Relaxed structures from a DFT study of F on O's site next to interstitial H in Sc2O3 (Ia-3)

They can include metastable forms, forms that only their symmetry keeps from distorting, and reference structures, such as a clean host or a free molecule. Many lattices were held, and may come from another functional. Learned potentials proposed many of the starting structures, and made any amorphous part.

A supercell with the defect (1 F, 1 H, 95 O and 64 Sc atoms, charge -1, net moment 1 μB), relaxed in r2SCAN:
161
Lattice="9.8337 0 -9.8337 -9.8337 -9.8337 0 -9.8337 0 -9.8337" pbc="T T T"
Sc -0.003 -0.002 -19.66
O -1.395 -1.293 -18.727
O -3.98 -3.517 -18.401
O -6.21 -5.85 -18.28
Sc -2.803 -4.923 -17.217
Sc -2.111 -0.02 -17.186
Sc -9.835 -7.378 -16.856
Sc -4.917 -2.459 -16.87
O -8.554 -8.895 -16.139
O -6.193 -3.971 -16.137
O -3.637 -0.943 -16.123
O -5.869 -8.432 -16.028
O -3.97 -6.286 -16.023
O -0.953 -1.403 -16.028
O -3.504 -3.62 -15.773
O -11.235 -8.547 -15.683
O -8.445 -6.203 -15.689
Sc -2.455 -7.045 -14.757
Sc -7.384 -2.808 -14.773
Sc -4.925 -9.828 -14.736
Sc -7.373 -7.712 -14.744
Sc -4.827 -4.842 -14.675
Sc -2.532 -2.167 -14.655
Sc -0.022 -0.019 -14.748
O -1.246 -3.615 -13.89
O -3.527 -8.564 -13.803
O -13.374 -8.509 -13.809
O -6.296 -6.186 -13.804
O 1.396 -1.288 -13.825
O -8.903 -8.444 -13.464
O -10.771 -6.301 -13.46
O -0.94 -6.294 -13.467
O -5.937 -3.509 -13.474
O -4.053 -1.268 -13.462
O -6.217 -8.884 -13.352
O -8.566 -3.976 -13.364
O 1.338 -3.986 -13.368
O -3.618 -5.939 -13.341
H -3.49 -3.527 -13.34
O -1.312 -0.957 -13.341
Sc 0.023 -2.469 -12.653
Sc -4.923 -7.378 -12.636
Sc -2.149 -4.817 -12.366
Sc -12.664 -9.817 -12.292
Sc -11.937 -4.908 -12.296
Sc -7.036 -4.912 -12.296
Sc 2.106 0 -12.301
Sc 7.02 0.001 -12.288
Sc -4.702 -2.652 -12.068
Sc -9.832 -7.375 -11.946
Sc -0.031 -7.339 -11.932
Sc 4.92 -2.458 -11.933
O -11.117 -8.877 -11.233
O -1.287 -8.901 -11.221
O 1.292 -5.856 -11.224
O -8.552 -5.847 -11.224
F -6.192 -0.899 -11.244
O 3.634 -0.937 -11.229
O -13.799 -8.463 -11.094
O -3.977 -8.445 -11.114
O -5.881 -6.31 -11.116
O -3.59 -4.086 -11.069
O -10.762 -3.512 -11.122
O -0.945 -3.51 -11.148
O -8.834 -1.389 -11.135
O 0.963 -1.386 -11.132
O -3.538 -1.344 -10.855
O -8.432 -8.537 -10.788
O -11.226 -6.194 -10.775
O -1.397 -6.205 -10.775
O -6.264 -3.585 -10.811
O 3.529 -3.627 -10.774
O 6.312 -1.29 -10.766
Sc -0.029 -4.906 -9.86
Sc -9.821 -9.832 -9.849
Sc -12.283 -7.707 -9.833
Sc -2.455 -7.725 -9.833
Sc -7.382 -7.028 -9.832
Sc 2.466 -7.036 -9.825
Sc -9.84 -4.924 -9.831
Sc -4.936 -4.94 -9.797
Sc -12.292 -2.81 -9.834
Sc -7.406 -2.167 -9.803
Sc 2.463 -2.104 -9.84
Sc 4.921 -0.001 -9.832
Sc -2.521 -2.791 -9.736
Sc -4.759 -0.076 -9.679
O -16.123 -8.559 -8.88
O -6.306 -8.55 -8.898
O -13.361 -6.186 -8.902
O -3.531 -6.241 -8.871
O -8.436 -3.64 -8.9
O 1.391 -3.628 -8.903
O -1.309 -1.298 -8.941
O -10.769 -8.453 -8.559
O -5.93 -1.421 -8.574
O 3.982 -1.392 -8.551
O -0.935 -8.453 -8.54
O -8.905 -6.31 -8.55
O 0.939 -6.31 -8.545
O -4.027 -3.612 -8.495
O -3.628 -8.912 -8.433
O -13.44 -8.807 -8.395
O -6.221 -5.888 -8.424
O -11.118 -3.977 -8.446
O -1.301 -3.977 -8.43
O -8.57 -0.952 -8.435
O 1.311 -0.936 -8.449
Sc -4.914 -7.388 -7.724
Sc -14.76 -7.347 -7.703
Sc -9.855 -2.458 -7.699
Sc 0.014 -2.464 -7.748
Sc -16.874 -9.827 -7.377
Sc -7.715 -4.926 -7.363
Sc -2.821 -4.933 -7.363
Sc 2.111 -4.916 -7.376
Sc -2.135 -0.074 -7.431
Sc 2.809 -0.001 -7.381
Sc -4.855 -2.402 -7.05
Sc -9.848 -7.395 -7.034
O -8.549 -8.904 -6.31
O -11.111 -5.872 -6.32
O -1.289 -5.864 -6.303
O -6.198 -3.984 -6.307
O -5.876 -8.424 -6.205
O -3.98 -6.313 -6.195
O -8.87 -3.533 -6.219
O 0.939 -3.532 -6.217
O -0.947 -1.414 -6.221
O -3.621 -0.9 -6.228
O -11.23 -8.558 -5.864
O -8.421 -6.226 -5.874
O -6.302 -1.28 -5.873
O 3.515 -1.28 -5.868
O -3.514 -3.618 -5.847
Sc -0.029 -0.005 -4.952
Sc -4.922 -9.81 -4.933
Sc -7.377 -7.723 -4.924
Sc -2.461 -7.016 -4.908
Sc -9.798 -4.934 -4.923
Sc -4.917 -4.905 -4.922
Sc -0.005 -4.914 -4.923
Sc -7.351 -2.812 -4.932
Sc -2.466 -2.098 -4.902
O -6.3 -6.215 -3.973
O -1.39 -3.623 -3.972
O 1.378 -1.278 -3.99
O -8.917 -8.441 -3.633
O -5.838 -3.525 -3.626
O -3.982 -1.393 -3.603
O -6.23 -8.899 -3.499
O -3.626 -5.848 -3.513
O -1.288 -0.938 -3.523
Sc -4.913 -7.377 -2.789
Sc 0.004 -2.459 -2.816
Sc -7.798 -9.778 -2.514
Sc -7.012 -4.919 -2.457
O -3.62 -3.976 -1.394
O -5.853 -6.312 -1.281
O -8.447 -8.544 -0.947
Sc -4.914 -4.912 0

A supercell with the defect (1 F, 1 H, 47 O and 32 Sc atoms, charge -1, net moment 1 μB), relaxed in r2SCAN:
81
Lattice="0 9.8337 0 0 0 -9.8337 -9.8337 0 0" pbc="T T T"
Sc -2.449 2.13 -9.831
Sc -7.379 2.79 -9.825
Sc -4.936 4.896 -9.798
Sc -7.403 7.666 -9.809
Sc -2.524 7.043 -9.733
Sc -4.755 9.754 -9.678
O -6.287 1.264 -8.888
O -3.537 3.612 -8.879
O -8.439 6.194 -8.909
O -1.312 8.531 -8.94
O -0.934 1.369 -8.556
O -8.91 3.521 -8.552
O -5.925 8.409 -8.584
O -4.032 6.226 -8.515
O -3.608 1.005 -8.386
O -6.229 3.949 -8.429
O -1.297 5.855 -8.431
O -8.549 8.886 -8.441
Sc -4.926 2.472 -7.703
Sc -0.007 7.369 -7.718
Sc -7.045 0.003 -7.386
Sc -7.711 4.908 -7.364
Sc -2.816 4.895 -7.371
Sc -2.144 9.735 -7.407
Sc -4.851 7.433 -7.063
Sc -0.018 2.435 -7.035
O -8.563 0.928 -6.308
O -1.281 3.955 -6.316
O -6.186 5.853 -6.304
O -5.893 1.42 -6.196
O -3.977 3.539 -6.18
O -8.87 6.294 -6.228
O -0.959 8.406 -6.211
O -3.629 8.922 -6.203
O -1.41 1.273 -5.856
O -8.428 3.61 -5.874
O -3.495 6.218 -5.923
O -6.313 8.563 -5.886
Sc -7.36 7.025 -4.955
Sc -0.058 9.807 -4.951
Sc -4.933 0.033 -4.918
Sc -7.38 2.125 -4.919
Sc -2.459 2.797 -4.915
Sc -9.805 4.904 -4.929
Sc -4.84 4.993 -4.86
Sc -2.55 7.67 -4.796
O -1.243 6.223 -4.056
O -3.545 1.309 -3.968
O -6.295 3.637 -3.968
O -8.452 8.557 -4.004
O -8.93 1.393 -3.636
O -0.943 3.548 -3.633
O -5.914 6.321 -3.642
O -4.076 8.574 -3.601
O -6.243 0.947 -3.492
O -3.625 3.912 -3.496
O -8.518 5.848 -3.538
H -3.462 6.338 -3.481
O -1.317 8.878 -3.504
Sc -4.921 2.457 -2.781
Sc -9.808 7.364 -2.825
Sc -2.836 0.021 -2.454
Sc -7.801 0.057 -2.525
Sc -7.028 4.919 -2.462
Sc -2.15 5.029 -2.536
Sc -4.702 7.184 -2.225
Sc -0.034 2.495 -2.105
O -1.283 0.951 -1.396
O -8.552 3.987 -1.39
F -6.181 8.932 -1.419
O -3.969 1.37 -1.251
O -5.882 3.517 -1.276
O -0.936 6.338 -1.312
O -8.81 8.448 -1.31
O -3.587 5.745 -1.235
O -8.44 1.296 -0.961
O -6.261 6.246 -0.979
O -3.53 8.491 -1.012
O -1.401 3.641 -0.944
Sc -0.038 4.921 -0.024
Sc -9.826 9.832 -0.008

A supercell with the defect (1 F, 1 H, 47 O and 32 Sc atoms, charge -1, net moment 1 μB), relaxed in HSE06:
81
Lattice="0 9.8337 0 0 0 -9.8337 -9.8337 0 0" pbc="T T T"
Sc -2.447 2.132 -9.83
Sc -7.379 2.789 -9.826
Sc -4.933 4.894 -9.799
Sc -7.404 7.666 -9.809
Sc -2.526 7.05 -9.728
Sc -4.747 9.751 -9.667
O -6.285 1.264 -8.881
O -3.537 3.61 -8.875
O -8.441 6.194 -8.908
O -1.303 8.531 -8.942
O -0.937 1.367 -8.556
O -8.907 3.522 -8.553
O -5.927 8.41 -8.584
O -4.031 6.218 -8.513
O -3.607 1.01 -8.383
O -6.229 3.946 -8.431
O -1.298 5.859 -8.433
O -8.546 8.883 -8.445
Sc -4.926 2.472 -7.7
Sc -0.006 7.37 -7.719
Sc -7.046 0.002 -7.384
Sc -7.71 4.908 -7.365
Sc -2.815 4.896 -7.37
Sc -2.152 9.728 -7.41
Sc -4.844 7.436 -7.069
Sc -0.02 2.435 -7.037
O -8.563 0.932 -6.309
O -1.281 3.953 -6.314
O -6.187 5.856 -6.303
O -5.893 1.418 -6.194
O -3.973 3.541 -6.181
O -8.867 6.293 -6.23
O -0.96 8.409 -6.215
O -3.63 8.922 -6.194
O -1.409 1.274 -5.86
O -8.429 3.611 -5.878
O -3.497 6.219 -5.923
O -6.31 8.563 -5.889
Sc -7.358 7.025 -4.955
Sc -0.059 9.808 -4.954
Sc -4.934 0.03 -4.913
Sc -7.38 2.127 -4.92
Sc -2.459 2.795 -4.914
Sc -9.806 4.905 -4.93
Sc -4.844 4.99 -4.865
Sc -2.548 7.668 -4.797
O -1.24 6.222 -4.054
O -3.547 1.311 -3.961
O -6.296 3.635 -3.964
O -8.457 8.558 -4.004
O -8.931 1.393 -3.638
O -0.946 3.55 -3.633
O -5.912 6.317 -3.643
O -4.072 8.575 -3.597
O -6.247 0.951 -3.495
O -3.627 3.913 -3.5
O -8.515 5.852 -3.542
H -3.459 6.336 -3.482
O -1.319 8.875 -3.507
Sc -4.921 2.457 -2.78
Sc -9.811 7.364 -2.826
Sc -2.836 0.019 -2.452
Sc -7.806 0.058 -2.528
Sc -7.029 4.92 -2.463
Sc -2.153 5.029 -2.534
Sc -4.698 7.179 -2.23
Sc -0.034 2.496 -2.107
O -1.283 0.953 -1.394
O -8.552 3.986 -1.389
F -6.188 8.938 -1.416
O -5.883 3.519 -1.276
O -0.939 6.335 -1.314
O -8.81 8.451 -1.312
O -3.965 1.364 -1.247
O -3.587 5.749 -1.232
O -8.441 1.299 -0.966
O -6.261 6.249 -0.982
O -3.535 8.488 -1.012
O -1.398 3.64 -0.946
Sc -9.825 0.001 -0.007
Sc -0.038 4.922 -0.025

A supercell with the defect (1 F, 1 H, 47 O and 32 Sc atoms, charge -1, net moment 1 μB), relaxed in PBEsol:
81
Lattice="0 9.8337 0 0 0 -9.8337 -9.8337 0 0" pbc="T T T"
Sc -2.448 2.125 -9.831
Sc -7.38 2.797 -9.825
Sc -4.936 4.899 -9.796
Sc -7.404 7.673 -9.807
Sc -2.52 7.034 -9.737
Sc -4.762 9.765 -9.68
O -6.286 1.269 -8.883
O -3.539 3.611 -8.876
O -8.44 6.197 -8.907
O -1.315 8.53 -8.938
O -0.935 1.368 -8.553
O -8.906 3.526 -8.551
O -5.922 8.417 -8.582
O -4.025 6.23 -8.517
O -3.609 1 -8.392
O -6.227 3.949 -8.431
O -1.296 5.855 -8.436
O -8.549 8.885 -8.444
Sc -4.924 2.472 -7.706
Sc -0.007 7.369 -7.725
Sc -7.04 0.003 -7.384
Sc -7.714 4.909 -7.363
Sc -2.82 4.896 -7.371
Sc -2.131 9.74 -7.404
Sc -4.855 7.43 -7.054
Sc -0.016 2.436 -7.029
O -8.561 0.931 -6.306
O -1.28 3.953 -6.312
O -6.186 5.853 -6.298
O -5.893 1.416 -6.194
O -3.972 3.543 -6.179
O -8.871 6.292 -6.229
O -0.956 8.412 -6.213
O -3.628 8.919 -6.209
O -1.405 1.274 -5.857
O -8.429 3.611 -5.876
O -3.498 6.22 -5.927
O -6.31 8.561 -5.887
Sc -7.361 7.018 -4.955
Sc -0.056 9.807 -4.951
Sc -4.929 0.03 -4.919
Sc -7.377 2.121 -4.919
Sc -2.458 2.799 -4.915
Sc -9.805 4.904 -4.929
Sc -4.831 5 -4.85
Sc -2.55 7.676 -4.8
O -1.248 6.224 -4.053
O -3.547 1.305 -3.965
O -6.292 3.637 -3.963
O -8.456 8.557 -4.003
O -8.93 1.393 -3.637
O -0.944 3.551 -3.631
O -5.918 6.319 -3.64
O -4.066 8.564 -3.602
O -6.244 0.947 -3.498
O -3.622 3.905 -3.498
O -8.519 5.85 -3.542
H -3.479 6.312 -3.504
O -1.318 8.876 -3.507
Sc -4.922 2.456 -2.787
Sc -9.809 7.365 -2.83
Sc -2.842 0.017 -2.45
Sc -7.809 0.061 -2.527
Sc -7.024 4.919 -2.462
Sc -2.143 5.027 -2.541
Sc -4.7 7.176 -2.221
Sc -0.034 2.495 -2.099
O -1.284 0.952 -1.392
O -8.552 3.987 -1.388
F -6.193 8.948 -1.409
O -3.968 1.368 -1.251
O -5.883 3.52 -1.274
O -0.935 6.332 -1.315
O -8.814 8.452 -1.31
O -3.584 5.747 -1.241
O -8.444 1.3 -0.963
O -6.258 6.249 -0.983
O -3.543 8.49 -1.006
O -1.398 3.639 -0.943
Sc -0.036 4.92 -0.026
Sc -9.827 9.832 -0.008

A supercell with the defect (1 F, 1 H, 47 O and 32 Sc atoms, charge -1, net moment 1 μB), relaxed in RPBE:
81
Lattice="0 9.8337 0 0 0 -9.8337 -9.8337 0 0" pbc="T T T"
Sc -2.447 2.131 -9.832
Sc -7.381 2.787 -9.824
Sc -4.94 4.895 -9.795
Sc -7.404 7.665 -9.811
Sc -2.523 7.039 -9.731
Sc -4.751 9.753 -9.672
O -6.293 1.258 -8.893
O -3.529 3.613 -8.879
O -8.43 6.188 -8.913
O -1.32 8.533 -8.948
O -0.93 1.376 -8.562
O -8.914 3.513 -8.558
O -5.921 8.4 -8.586
O -4.037 6.234 -8.516
O -3.609 1.001 -8.374
O -6.226 3.949 -8.42
O -1.292 5.849 -8.424
O -8.553 8.888 -8.436
Sc -4.926 2.472 -7.7
Sc -0.007 7.368 -7.719
Sc -7.046 0.004 -7.386
Sc -7.709 4.91 -7.363
Sc -2.816 4.894 -7.369
Sc -2.139 9.732 -7.409
Sc -4.851 7.436 -7.059
Sc -0.018 2.434 -7.037
O -8.568 0.924 -6.317
O -1.276 3.957 -6.323
O -6.18 5.85 -6.31
O -5.892 1.43 -6.192
O -3.981 3.534 -6.173
O -8.872 6.303 -6.227
O -0.958 8.395 -6.206
O -3.632 8.929 -6.211
O -1.42 1.268 -5.857
O -8.418 3.614 -5.875
O -3.485 6.218 -5.92
O -6.32 8.568 -5.883
Sc -7.36 7.026 -4.956
Sc -0.06 9.806 -4.952
Sc -4.934 0.037 -4.919
Sc -7.38 2.127 -4.917
Sc -2.457 2.796 -4.915
Sc -9.802 4.902 -4.931
Sc -4.836 4.999 -4.853
Sc -2.553 7.674 -4.793
O -1.249 6.222 -4.064
O -3.536 1.306 -3.967
O -6.302 3.643 -3.97
O -8.446 8.561 -4.011
O -8.936 1.402 -3.642
O -0.939 3.541 -3.638
O -5.915 6.334 -3.643
O -4.082 8.567 -3.601
O -6.24 0.948 -3.486
O -3.626 3.913 -3.485
O -8.521 5.845 -3.532
H -3.465 6.331 -3.486
O -1.314 8.882 -3.495
Sc -4.922 2.456 -2.778
Sc -9.808 7.365 -2.825
Sc -2.837 0.02 -2.45
Sc -7.802 0.058 -2.529
Sc -7.028 4.919 -2.461
Sc -2.148 5.032 -2.54
Sc -4.699 7.179 -2.222
Sc -0.033 2.496 -2.106
O -1.28 0.948 -1.405
O -8.557 3.991 -1.399
F -6.174 8.938 -1.435
O -5.88 3.508 -1.27
O -0.934 6.348 -1.308
O -8.812 8.442 -1.31
O -3.976 1.374 -1.243
O -3.588 5.735 -1.238
O -8.431 1.293 -0.961
O -6.268 6.243 -0.977
O -3.524 8.49 -1.005
O -1.411 3.646 -0.946
Sc -0.038 4.92 -0.026
Sc -9.825 9.832 -0.012
